DFT results

With r2SCAN meta-GGA, we obtain for LiSrZnF₆ (P312, no. 149) (under biaxial strain of +1.5% in the (0001) plane, other dimensions fixed) a mean NN distance of 2.010 Å, a shortest center-to-vertex distance in the Li coordination polyhedron of 2.022 Å and a longest Li bond length in the first coordination shell of 2.022 Å.
With r2SCAN meta-GGA, we obtain for AuAg₂Zn (P4/mmm, no. 123) (fixed AuCu₂Zn cell) a mean NN distance of 2.663 Å and a ⟨d⟩ from the Ag site to its 12 NNs of 2.675 Å.